Computed values

* ordered Mg0.5Cd0.5PbP2 in I-4: LDA (remark: doubtful: it includes the strain energy of another functional's geometry) formation energy 0.03 eV per atom